* NaMoF4 (P2/c, no. 13): r2SCAN meta-GGA mass density 3.93 g/cc, ΔE vs. competing phases 29 meV/atom, cohesive energy 4.43 eV/atom
* HfIrSi (P213): DFT (PBE) mass density 12.19 g/cc, ΔE vs. competing phases 386 meV/atom, cohesive energy 6.79 eV/atom, DOS(EF) 0.40 per eV per atom
* Ag2TeBr4 (P-1, no. 2): r²SCAN+rVV10 mass density 5.43 g/cc, ΔE vs. competing phases 65 meV/atom, cohesive energy 2.44 eV/atom
* CsV2F7 (C2, no. 5): r²SCAN+U mass density 3.70 g/cc, ΔE vs. competing phases 66 meV/atom
* Zr2TiFe3Si3 (Ima2, no. 46), spin polarization neglected: r2SCAN meta-GGA mass density 6.37 g/cc, cohesive energy 5.45 eV/atom, DOS(EF) 0.439 per eV per atom
* Ga2ZrI6 (R-3): r²SCAN+rVV10 mass density 4.84 g/cc, ΔE vs. competing phases 12 meV/atom, cohesive energy 3.03 eV/atom
* BaSeO3 (P21/m): r2SCAN meta-GGA mass density 5.02 g/cc, ΔE vs. competing phases -140 meV/atom, cohesive energy 4.68 eV/atom
* chromium(II,III) fluoride (P-1, no. 2): r2SCAN meta-GGA mass density 3.89 g/cc, ΔE vs. competing phases 64 meV/atom, cohesive energy 4.52 eV/atom
* Tl2PtS2 (Pbam, no. 55): r²SCAN+rVV10 mass density 9.38 g/cc, cohesive energy 3.85 eV/atom
* orthorhombic thallium bromide: DFT (PBE) mass density 6.43 g/cc, ΔE vs. competing phases 21 meV/atom, cohesive energy 2.55 eV/atom; vs expt.: TlBr (Pm-3m): cohesive energy = 2.4 eV per atom; TlBr (cubic, Pm-3m): density = 7.5 g/cm³
* Rb2Eu(CO3)2 (R-3m, no. 166): r2SCAN meta-GGA mass density 4.24 g/cc, ΔE vs. competing phases 4 meV/atom, cohesive energy 5.38 eV/atom
* CaLa2SnO6 (P21/c, no. 14): DFT (PBE) mass density 6.03 g/cc, ΔE vs. competing phases 10 meV/atom, cohesive energy 6.06 eV/atom
* Mo4NiH5 (I4/m, no. 87): r2SCAN meta-GGA mass density 8.97 g/cc, ΔE vs. competing phases 64 meV/atom, cohesive energy 3.83 eV/atom, DOS(EF) 0.47 per eV per atom
* (C3NSCl3)2(Cl2) (P-1, no. 2): r²SCAN+D4 mass density 1.96 g/cc
* LiMoAs2O7 (C2, no. 5): r2SCAN meta-GGA mass density 4.43 g/cc, ΔE vs. competing phases 172 meV/atom, cohesive energy 4.57 eV/atom
* KBi2FeO6 (R3, no. 146): r2SCAN meta-GGA mass density 7.46 g/cc, ΔE vs. competing phases 71 meV/atom, cohesive energy 4.05 eV/atom